1. CsLiPuS3 in P21/m: r2SCAN+rVV10 shifted to the HSE06 gap theoretical absorption onset relative to the band gap 0.04 eV, direct-transition absorption onset at α = 10 × 10⁴ cm⁻¹ 2.63 eV, direct optical absorption coefficient α at λ = 589 nm 5.5 per μm, maximum theoretical PV efficiency for a 0.5-micrometer-thick absorber (direct absorption only) 26.1 %
2. tetragonal nickel tin tantalum oxide (NiSnTaO6) in P4_2nm: r2SCAN+U shifted to the HSE06 gap theoretical absorption onset relative to the band gap 0.01 eV, direct-transition absorption onset at α = 10 × 10⁴ cm⁻¹ 1.75 eV, direct optical absorption coefficient α at λ = 589 nm 29 per μm, maximum theoretical PV efficiency for a 0.5-micrometer-thick absorber (direct absorption only) 28.4 %
3. K2Hg3Te2 in C2/m: r2SCAN shifted to the HSE06 gap+SOC theoretical absorption onset relative to the band gap 0.21 eV, direct-transition absorption onset at α = 10 × 10⁴ cm⁻¹ 1.40 eV, direct optical absorption coefficient α at λ = 589 nm 28 per μm, maximum theoretical PV efficiency for a 0.5-micrometer-thick absorber (direct absorption only) 7.9 %
4. triclinic bismuth gold sulfide (BiAuS2) in P1: r2SCAN shifted to the HSE06 gap+SOC theoretical absorption onset relative to the band gap 0.44 eV, direct-transition absorption onset at α = 10 × 10⁴ cm⁻¹ 1.78 eV, direct optical absorption coefficient α at λ = 589 nm 25 per μm, maximum theoretical PV efficiency for a 0.5-micrometer-thick absorber (direct absorption only) 19.9 %
5. rhombohedral rubidium cobalt neptunium oxide (Rb2CoNp3O12) in R-3m: r2SCAN shifted to the HSE06 gap theoretical absorption onset relative to the band gap 0.02 eV, direct-transition absorption onset at α = 10 × 10⁴ cm⁻¹ 3.88 eV, direct optical absorption coefficient α at λ = 589 nm 0.00 per μm, maximum theoretical PV efficiency for a 0.5-micrometer-thick absorber (direct absorption only) 4.5 %
6. monoclinic bismuth selenide (Bi2Se3) in C2/m: r2SCAN shifted to the HSE06 gap+SOC theoretical absorption onset relative to the band gap 0.15 eV, direct-transition absorption onset at α = 10 × 10⁴ cm⁻¹ 1.38 eV, direct optical absorption coefficient α at λ = 589 nm 40 per μm, maximum theoretical PV efficiency for a 0.5-micrometer-thick absorber (direct absorption only) 17.6 %
7. monoclinic ZnInGaTe2S2 in C2: r2SCAN+rVV10 shifted to the HSE06 gap theoretical absorption onset relative to the band gap 0.43 eV, direct-transition absorption onset at α = 10 × 10⁴ cm⁻¹ 2.86 eV, direct optical absorption coefficient α at λ = 589 nm 0.54 per μm, maximum theoretical PV efficiency for a 0.5-micrometer-thick absorber (direct absorption only) 17.4 %
8. Tl3BiSc2S6 in C2/m: r2SCAN shifted to the HSE06 gap+SOC theoretical absorption onset relative to the band gap 0.88 eV, direct-transition absorption onset at α = 10 × 10⁴ cm⁻¹ 2.17 eV, direct optical absorption coefficient α at λ = 589 nm 8.9 per μm, maximum theoretical PV efficiency for a 0.5-micrometer-thick absorber (direct absorption only) 11.4 %